Relaxed structures from a DFT study of the Cd vacancy at the Te core of the 30° Shockley partial in CdTe (F-43m)

They can include metastable forms and reference structures, such as a clean host or a free molecule. Learned potentials proposed many of the starting structures, and made any amorphous part.

The defect in the dipole's cell (Cd287Te288, charge +3, net moment 1 μB), relaxed in r2SCAN:
575
Lattice="24.8616 -22.7179 1.0841 23.4425 22.7179 -1.3517 0 0 18.5481" pbc="T T T"
Cd 33.18 11.853 -0.665
Cd 17.091 11.765 -0.555
Te 17.123 14.622 -0.55
Te 19.82 7.066 -0.491
Te 27.886 7.082 -0.456
Cd 30.543 8.051 -0.528
Te 22.478 10.844 -0.488
Te 30.521 10.883 -0.549
Cd 25.155 11.791 -0.486
Te 25.166 14.632 -0.46
Cd 19.814 15.555 -0.47
Cd 27.836 15.587 -0.498
Cd 27.96 4.25 -0.36
Cd 22.504 8.004 -0.449
Te 19.88 18.405 -0.385
Te 27.882 18.43 -0.419
Cd 22.57 19.368 -0.362
Te 30.879 -0.507 -0.121
Cd 25.518 0.466 -0.138
Cd 33.492 0.516 -0.127
Te 14.967 -0.644 0
Te 20.381 -4.268 0.148
Te 28.432 -4.265 0.075
Cd 23.051 -3.314 0.065
Cd 31.111 -3.345 0.109
Te 36.625 -4.21 0.201
Cd 36.603 -7.092 0.317
Cd 15.082 -3.537 0.305
Te 17.773 -8.036 0.366
Cd 12.407 -7.099 0.628
Cd 39.333 -3.385 0.608
Te 9.733 -8.03 0.733
Te 12.375 -4.233 0.732
Cd 7.103 -3.343 0.886
Te 39.6 -0.507 0.915
Te 47.605 -0.506 0.868
Cd 44.951 0.459 0.923
Te 7.261 -0.492 1.074
Cd 4.583 0.49 1.111
Te 4.89 3.318 1.313
Cd 7.581 4.289 1.313
Cd 39.958 4.379 1.326
Te 7.654 7.122 1.42
Te 39.932 7.184 1.411
Cd 10.361 8.008 1.528
Cd 37.242 0.762 1.569
Te 13.152 3.258 1.605
Te 37.257 3.517 1.639
Cd 34.536 8.122 1.63
Te 34.531 10.941 1.647
Cd 13.072 11.802 1.634
Te 15.773 7.065 1.728
Cd 15.841 4.226 1.802
Te 31.898 7.112 1.788
Cd 18.463 8.001 1.82
Te 18.449 10.846 1.772
Te 26.502 10.856 1.831
Cd 21.134 11.781 1.829
Cd 29.169 11.811 1.775
Te 21.157 14.626 1.849
Te 29.172 14.649 1.812
Te 21.267 3.295 1.935
Cd 31.934 4.288 1.87
Te 23.86 7.073 1.877
Cd 26.532 8.019 1.863
Cd 23.836 15.577 1.865
Te 23.901 18.42 1.948
Cd 26.576 19.394 1.923
Te 29.305 3.289 1.967
Cd 23.944 4.238 1.968
Te 18.84 -0.479 2.219
Te 26.854 -0.493 2.197
Te 34.878 -0.5 2.199
Cd 13.508 0.501 2.169
Cd 21.514 0.472 2.174
Cd 29.51 0.464 2.176
Cd 24.4 -18.451 2.445
Te 24.383 -4.258 2.397
Te 32.504 -4.262 2.438
Cd 27.059 -3.325 2.378
Te 21.723 -19.432 2.519
Te 24.477 -15.617 2.531
Cd 27.156 -14.66 2.497
Te 27.186 -11.822 2.523
Cd 29.866 -10.881 2.533
Te 29.861 -8.036 2.492
Cd 24.466 -7.095 2.493
Cd 32.546 -7.12 2.539
Cd 35.195 -3.369 2.484
Cd 19.042 -3.31 2.451
Cd 19.176 -14.612 2.634
Te 35.249 -11.856 2.604
Cd 21.83 -10.863 2.58
Te 21.788 -8.029 2.563
Te 19.146 -11.787 2.688
Te 37.949 -8.05 2.651
Cd 16.446 -7.138 2.706
Te 16.391 -4.301 2.665
Cd 13.769 -10.866 2.845
Te 13.76 -8.035 2.911
Cd 40.647 -7.153 2.851
Te 40.701 -4.288 2.926
Cd 43.412 -3.369 3.019
Cd 8.396 -7.127 3.074
Cd 11.033 -3.26 3.127
Te 8.41 -4.286 3.181
Te 43.601 -0.521 3.231
Cd 40.989 0.511 3.238
Te 3.294 -0.483 3.429
Te 11.129 -0.452 3.357
Cd 8.534 0.633 3.378
Cd 0.63 0.476 3.462
Te 41.19 3.315 3.626
Te 8.938 3.41 3.655
Cd 38.591 8.117 3.741
Cd 11.688 4.268 3.833
Te 11.703 7.102 3.873
Te 35.905 7.216 3.937
Cd 35.859 4.417 3.97
Cd 14.41 7.995 4.043
Te 14.413 10.851 3.97
Cd 33.174 11.845 3.98
Te 17.237 3.306 4.147
Cd 30.539 8.045 4.11
Te 30.516 10.876 4.089
Cd 17.102 11.778 4.089
Te 17.128 14.632 4.089
Cd 27.845 15.6 4.141
Te 33.288 3.321 4.194
Cd 19.922 4.252 4.245
Te 19.825 7.083 4.152
Te 27.882 7.077 4.184
Cd 22.51 8.013 4.192
Te 22.483 10.852 4.151
Cd 25.159 11.798 4.152
Te 25.174 14.639 4.178
Cd 19.82 15.56 4.17
Te 27.899 18.44 4.229
Te 25.294 3.289 4.301
Cd 27.954 4.245 4.279
Te 19.883 18.408 4.252
Cd 22.572 19.371 4.272
Te 14.936 -0.482 4.503
Te 22.821 -0.482 4.523
Te 30.878 -0.511 4.5
Cd 25.492 0.461 4.501
Cd 33.49 0.515 4.502
Cd 17.572 0.519 4.563
Cd 28.408 -18.443 4.723
Te 28.432 -4.268 4.7
Cd 23.029 -3.312 4.706
Cd 31.111 -3.348 4.742
Te 25.723 -19.411 4.753
Cd 20.432 -18.443 4.842
Te 28.493 -15.606 4.81
Cd 31.178 -14.659 4.834
Cd 25.845 -10.881 4.842
Te 25.82 -8.042 4.806
Cd 28.499 -7.11 4.804
Te 20.353 -4.248 4.788
Te 36.627 -4.207 4.839
Te 20.478 -15.614 4.933
Cd 23.158 -14.659 4.854
Te 23.166 -11.825 4.886
Te 31.218 -11.815 4.852
Cd 33.909 -10.89 4.917
Te 33.92 -8.032 4.868
Cd 20.441 -7.085 4.879
Cd 15.009 -3.28 4.945
Cd 17.804 -10.851 5.016
Te 17.766 -8.018 5.041
Cd 36.605 -7.088 4.955
Te 15.124 -11.78 5.153
Cd 12.409 -7.133 5.25
Cd 39.335 -3.381 5.247
Te 12.401 -4.301 5.343
Te 9.733 -8.045 5.382
Cd 7.116 -3.288 5.517
Te 47.597 -0.503 5.501
Te 39.601 -0.504 5.552
Cd 44.946 0.466 5.558
Te 7.285 -0.45 5.676
Cd 12.543 0.468 5.748
Cd 4.623 0.505 5.757
Te 4.875 3.334 5.96
Cd 7.564 4.294 5.991
Cd 39.956 4.368 5.96
Te 39.933 7.172 6.04
Te 7.652 7.13 6.078
Cd 37.237 0.755 6.203
Te 13.01 3.265 6.151
Cd 10.348 8.042 6.19
Te 37.254 3.511 6.274
Cd 34.539 8.118 6.267
Te 34.538 10.936 6.284
Cd 13.073 11.813 6.278
Cd 15.746 4.132 6.406
Te 15.743 6.998 6.37
Te 31.901 7.111 6.424
Te 18.437 10.818 6.412
Cd 29.168 11.813 6.412
Te 29.178 14.65 6.448
Cd 31.938 4.288 6.505
Te 23.855 7.066 6.517
Cd 18.427 7.964 6.463
Cd 26.526 8.018 6.501
Te 26.5 10.855 6.469
Cd 21.12 11.766 6.468
Te 21.152 14.614 6.487
Cd 23.83 15.571 6.5
Te 21.263 3.286 6.583
Te 29.31 3.288 6.602
Cd 23.94 4.231 6.614
Te 23.89 18.414 6.584
Cd 26.562 19.393 6.552
Te 26.878 -0.499 6.809
Te 34.871 -0.503 6.832
Cd 21.467 0.462 6.84
Cd 29.529 0.463 6.802
Te 18.79 -0.484 6.931
Te 24.394 -4.268 7.015
Cd 27.067 -3.331 7.007
Cd 24.402 -18.449 7.077
Cd 27.16 -14.66 7.133
Te 29.859 -8.037 7.128
Cd 24.475 -7.104 7.122
Te 32.501 -4.266 7.075
Cd 35.191 -3.37 7.121
Cd 19.008 -3.318 7.109
Te 21.721 -19.425 7.152
Te 24.478 -15.615 7.166
Te 27.186 -11.821 7.159
Cd 21.839 -10.873 7.207
Cd 29.868 -10.883 7.169
Te 21.799 -8.042 7.18
Cd 32.546 -7.125 7.181
Cd 19.182 -14.639 7.261
Te 19.161 -11.817 7.302
Te 35.244 -11.827 7.254
Te 37.95 -8.04 7.292
Cd 16.403 -7.035 7.347
Te 16.319 -4.193 7.31
Cd 13.778 -10.866 7.487
Cd 40.648 -7.147 7.49
Te 13.757 -8.04 7.554
Te 40.703 -4.284 7.565
Cd 8.397 -7.096 7.71
Cd 43.415 -3.365 7.656
Cd 11.129 -3.341 7.709
Te 8.446 -4.264 7.804
Te 43.602 -0.518 7.868
Cd 40.989 0.512 7.879
Te 3.278 -0.484 8.045
Te 11.29 -0.516 8.039
Cd 8.642 0.499 8
Cd 0.621 0.479 8.094
Te 8.921 3.322 8.295
Te 41.189 3.317 8.266
Cd 38.593 8.09 8.373
Cd 11.636 4.234 8.451
Te 11.691 7.077 8.511
Cd 35.858 4.407 8.607
Te 35.903 7.206 8.575
Te 14.409 10.834 8.605
Cd 33.173 11.837 8.61
Cd 14.395 7.974 8.674
Cd 30.541 8.043 8.745
Te 30.513 10.873 8.725
Cd 17.095 11.769 8.724
Te 17.125 14.624 8.726
Te 17.162 3.218 8.768
Te 33.286 3.315 8.831
Te 19.798 7.036 8.788
Te 27.884 7.079 8.819
Cd 22.481 7.988 8.826
Te 22.469 10.83 8.787
Cd 25.145 11.785 8.786
Te 25.165 14.626 8.814
Cd 19.815 15.556 8.804
Cd 27.836 15.59 8.77
Te 25.309 3.289 8.937
Cd 19.851 4.194 8.873
Cd 27.965 4.249 8.914
Te 19.879 18.405 8.889
Te 27.886 18.428 8.855
Cd 22.568 19.37 8.908
Te 22.895 -0.496 9.118
Te 30.876 -0.512 9.138
Cd 25.55 0.464 9.117
Cd 33.488 0.51 9.14
Te 28.429 -4.269 9.337
Cd 23.05 -3.326 9.329
Cd 17.524 0.447 9.312
Te 25.713 -19.408 9.393
Cd 28.395 -18.436 9.366
Te 25.818 -8.044 9.444
Cd 28.497 -7.112 9.442
Te 20.389 -4.286 9.392
Cd 31.109 -3.35 9.379
Cd 20.434 -18.445 9.482
Te 28.49 -15.6 9.453
Cd 23.158 -14.66 9.491
Cd 31.175 -14.648 9.483
Te 23.163 -11.826 9.524
Te 31.215 -11.807 9.497
Cd 25.843 -10.884 9.48
Te 33.918 -8.033 9.514
Cd 20.455 -7.118 9.502
Te 36.624 -4.205 9.477
Te 20.478 -15.616 9.573
Cd 17.813 -10.892 9.62
Cd 33.909 -10.893 9.578
Te 17.784 -8.066 9.605
Cd 36.602 -7.087 9.596
Te 15.131 -11.81 9.782
Cd 15.08 -3.442 9.759
Cd 12.4 -7.143 9.889
Cd 39.334 -3.382 9.884
Te 9.726 -8.056 10.014
Te 12.404 -4.323 10.013
Cd 7.106 -3.307 10.126
Te 47.599 -0.505 10.14
Te 39.6 -0.506 10.191
Cd 44.947 0.463 10.199
Te 7.253 -0.472 10.276
Te 15.108 -0.679 10.418
Cd 4.606 0.507 10.36
Cd 12.459 0.425 10.482
Te 4.869 3.33 10.597
Cd 7.568 4.273 10.612
Cd 39.956 4.37 10.602
Te 13.009 3.234 10.749
Te 7.656 7.11 10.713
Te 39.93 7.174 10.687
Cd 37.238 0.755 10.844
Te 37.254 3.51 10.913
Cd 10.366 7.989 10.855
Cd 34.533 8.104 10.904
Te 34.524 10.92 10.921
Cd 13.067 11.799 10.912
Te 15.738 6.98 10.999
Te 18.433 10.809 11.045
Cd 29.165 11.809 11.047
Cd 15.743 4.111 11.052
Cd 31.938 4.281 11.144
Te 23.857 7.077 11.149
Te 31.895 7.103 11.061
Cd 18.418 7.956 11.094
Cd 26.53 8.02 11.135
Te 26.497 10.855 11.104
Cd 21.115 11.76 11.102
Te 21.147 14.608 11.122
Te 29.17 14.644 11.082
Cd 23.825 15.567 11.132
Te 21.277 3.293 11.201
Te 29.309 3.285 11.24
Cd 23.947 4.246 11.24
Te 23.89 18.411 11.22
Cd 26.563 19.387 11.178
Cd 29.528 0.461 11.444
Te 19.046 -0.53 11.516
Te 26.876 -0.495 11.46
Te 34.87 -0.503 11.472
Cd 21.664 0.49 11.46
Cd 27.068 -3.328 11.645
Cd 24.401 -18.45 11.721
Te 24.395 -4.267 11.656
Te 32.499 -4.264 11.714
Cd 19.09 -3.355 11.73
Te 21.721 -19.427 11.794
Te 24.475 -15.615 11.806
Cd 27.157 -14.662 11.777
Te 27.181 -11.822 11.8
Cd 21.832 -10.877 11.847
Cd 29.863 -10.882 11.814
Te 21.796 -8.045 11.824
Te 29.856 -8.036 11.769
Cd 24.471 -7.104 11.759
Cd 32.542 -7.123 11.823
Cd 35.189 -3.37 11.76
Cd 19.178 -14.634 11.899
Te 35.248 -11.869 11.902
Te 19.151 -11.812 11.942
Te 37.946 -8.052 11.929
Cd 16.478 -7.277 11.987
Te 16.501 -4.464 11.963
Cd 13.773 -10.929 12.118
Cd 40.644 -7.155 12.126
Te 13.777 -8.109 12.159
Te 40.699 -4.29 12.202
Cd 11.016 -3.18 12.241
Cd 8.394 -7.122 12.341
Cd 43.411 -3.369 12.293
Te 8.415 -4.29 12.425
Te 43.602 -0.522 12.507
Cd 8.653 0.48 12.548
Cd 40.988 0.51 12.517
Te 3.285 -0.488 12.67
Cd 0.625 0.476 12.733
Te 11.229 -0.474 12.819
Te 8.906 3.306 12.929
Te 41.188 3.314 12.905
Cd 38.589 8.098 13.022
Cd 11.648 4.104 13.077
Cd 35.86 4.407 13.246
Te 11.712 6.978 13.17
Te 35.902 7.206 13.214
Te 14.404 10.817 13.239
Cd 33.177 11.848 13.249
Cd 14.393 7.956 13.302
Te 14.939 -0.551 13.422
Te 17.209 3.23 13.388
Te 19.809 7.052 13.418
Cd 30.544 8.047 13.382
Te 22.471 10.837 13.424
Te 30.519 10.878 13.359
Cd 17.09 11.759 13.357
Cd 25.147 11.787 13.423
Te 17.122 14.616 13.361
Te 25.159 14.628 13.449
Cd 19.812 15.55 13.44
Cd 27.828 15.586 13.399
Te 33.287 3.317 13.471
Cd 19.881 4.214 13.496
Te 27.886 7.083 13.455
Cd 22.491 7.997 13.463
Te 19.878 18.401 13.525
Te 27.871 18.428 13.498
Cd 22.566 19.367 13.544
Te 25.307 3.293 13.57
Cd 27.964 4.252 13.55
Cd 17.588 0.414 13.74
Te 22.918 -0.493 13.81
Te 30.877 -0.508 13.781
Cd 25.569 0.472 13.785
Cd 33.49 0.512 13.78
Te 25.718 -19.412 14.035
Cd 28.404 -18.446 14.009
Te 28.428 -4.264 13.976
Cd 23.074 -3.325 13.982
Cd 31.108 -3.346 14.017
Cd 20.431 -18.444 14.119
Te 28.49 -15.609 14.094
Cd 23.152 -14.66 14.129
Cd 31.178 -14.666 14.114
Te 31.214 -11.82 14.134
Cd 25.837 -10.88 14.117
Te 25.814 -8.041 14.083
Te 33.917 -8.045 14.15
Cd 28.492 -7.107 14.079
Te 20.413 -4.284 14.066
Te 36.623 -4.211 14.114
Te 20.473 -15.615 14.212
Te 23.159 -11.825 14.164
Cd 33.91 -10.906 14.212
Cd 20.471 -7.115 14.155
Cd 36.599 -7.093 14.231
Cd 15.135 -3.302 14.151
Cd 17.823 -10.933 14.293
Te 17.816 -8.109 14.317
Te 15.124 -11.801 14.442
Te 12.47 -4.332 14.447
Cd 12.447 -7.17 14.472
Cd 39.332 -3.385 14.521
Te 9.747 -8.039 14.649
Cd 7.087 -3.333 14.729
Te 39.6 -0.508 14.829
Te 47.6 -0.508 14.777
Cd 44.948 0.464 14.834
Te 7.27 -0.484 14.891
Cd 4.596 0.484 14.991
Te 4.888 3.313 15.243
Cd 7.584 4.276 15.241
Cd 39.955 4.367 15.24
Te 39.932 7.172 15.326
Te 13.107 3.112 15.412
Te 7.659 7.106 15.355
Cd 37.238 0.754 15.484
Cd 10.378 7.967 15.474
Cd 34.539 8.12 15.541
Cd 13.067 11.794 15.544
Te 37.254 3.51 15.553
Te 15.753 6.997 15.632
Te 34.535 10.939 15.558
Cd 15.771 4.136 15.656
Te 31.901 7.114 15.699
Cd 18.435 7.966 15.728
Te 18.436 10.818 15.682
Te 26.497 10.852 15.74
Cd 21.119 11.766 15.741
Cd 29.166 11.799 15.683
Te 29.156 14.639 15.716
Te 21.266 3.292 15.837
Cd 31.939 4.291 15.781
Te 23.857 7.068 15.784
Cd 26.529 8.016 15.772
Te 21.148 14.614 15.76
Cd 23.827 15.569 15.773
Cd 26.555 19.396 15.824
Te 29.311 3.292 15.877
Cd 23.943 4.233 15.876
Te 23.888 18.413 15.859
Te 18.867 -0.513 16.103
Te 26.89 -0.494 16.118
Te 34.87 -0.503 16.112
Cd 21.528 0.475 16.079
Cd 29.539 0.469 16.092
Te 13.613 -0.062 16.175
Te 24.407 -4.267 16.311
Te 32.497 -4.263 16.35
Cd 27.078 -3.327 16.292
Te 21.718 -19.426 16.431
Cd 24.396 -18.448 16.355
Te 24.47 -15.614 16.443
Cd 27.15 -14.658 16.409
Te 27.177 -11.819 16.436
Cd 29.858 -10.878 16.441
Te 29.853 -8.033 16.403
Cd 24.479 -7.103 16.407
Cd 35.189 -3.37 16.396
Cd 19.065 -3.339 16.369
Cd 19.184 -14.648 16.55
Te 35.252 -11.889 16.532
Cd 21.838 -10.876 16.492
Te 21.805 -8.044 16.477
Cd 32.539 -7.12 16.452
Te 16.394 -4.295 16.492
Te 19.164 -11.827 16.61
Te 37.947 -8.057 16.563
Cd 16.429 -7.137 16.586
Cd 13.772 -10.86 16.766
Te 13.746 -8.027 16.831
Cd 40.644 -7.157 16.76
Te 40.7 -4.292 16.837
Cd 11.141 -3.971 16.822
Cd 43.412 -3.37 16.929
Cd 8.37 -7.139 16.969
Te 8.39 -4.279 17.059
Te 43.604 -0.522 17.143
Cd 40.991 0.51 17.154
Te 3.289 -0.483 17.319
Cd 8.06 0.72 17.259
Cd 0.624 0.476 17.369
Te 41.19 3.315 17.543
Te 8.999 3.318 17.562
Cd 11.828 4.094 17.72
Cd 38.591 8.112 17.653
Te 11.717 6.961 17.799
Cd 35.858 4.416 17.882
Te 35.904 7.215 17.851
Cd 14.394 7.963 17.931
Te 14.405 10.823 17.874
Te 17.203 3.295 18.039
Te 33.287 3.321 18.107
Cd 19.902 4.231 18.142
Te 25.302 3.292 18.208
Te 22.854 -0.486 18.417
Cd 17.622 0.531 18.399
Cd 28.397 -18.445 18.637
Te 25.715 -19.412 18.667
Te 28.486 -15.608 18.722
Cd 31.165 -14.648 18.74
Te 25.819 -8.04 18.73
Cd 28.497 -7.108 18.72
Cd 20.433 -18.445 18.762
Cd 23.154 -14.657 18.77
Te 23.162 -11.823 18.81
Te 31.213 -11.808 18.761
Cd 25.841 -10.879 18.758
Cd 33.909 -10.895 18.827
Te 33.918 -8.037 18.777
Cd 20.452 -7.106 18.788
Te 20.477 -15.617 18.863
Cd 17.81 -10.867 18.917
Te 15.126 -11.784 19.068
